Calculated properties

With SCAN, we obtain for cubic BeTiIrGa (F$\bar{4}$3m, No. 216) a mean electron effective mass of 3.25 electron masses.
With PBEsol, we obtain for tetragonal LaVO$_4$ (+2% [100] uniaxial strain) a mean electron effective mass of 1.20 electron masses.
With r2SCAN, we obtain for monoclinic Lu$_2$AlNbO$_7$ (Cm, No. 8) (+0.8% equibiaxial strain in (001)) (remark: doubtful) a mean electron effective mass of 2.73 electron masses.
Calculations on triclinic C$_{16}$H$_{12}$N$_2$O$_8$PtS$_4$ (P$\bar{1}$, No. 2) with r2SCAN+D3(BJ) yield a mean electron effective mass of 1.41 electron masses.
Calculations on hexagonal MoS$_3$ (P6$_3$, No. 173) with LDA yield a mean electron effective mass of 0.69 electron masses.
With PBEsol, we obtain for tetragonal LaLuAl$_2$O$_6$ (P4/mmm, No. 123) a mean electron effective mass of 0.49 electron masses.
With PBEsol, we obtain for orthorhombic Ba$_4$BiI$_5$ (Immm, No. 71) ([010]–[001] shear strain: +3.38%) a mean electron effective mass of 0.39 electron masses.
Calculations on monoclinic C$_{12}$H$_9$NOS$_2$ (P2$_1$/c, No. 14) (external pressure of 2 GPa) with HSE06+D3(BJ) yield a mean electron effective mass of 3.55 electron masses.
Calculations on tetragonal Ba$_2$ZrSnO$_6$ (P4/mmm, No. 123) with PBEsol yield a mean electron effective mass of 0.31 electron masses.
With HSE06, we obtain for monoclinic CdBH$_5$ (C2/c, No. 15) a mean electron effective mass of 0.60 electron masses.
Calculations on monoclinic Ag$_2$CdSiS$_3$Te (Cm, No. 8) (+2.4% equibiaxial strain in (001)) with LAK yield a mean electron effective mass of 0.19 electron masses.
Calculations on CsNa2NbSe4 (I-42m) with HSE06 yield a mean electron effective mass of 0.91 electron masses.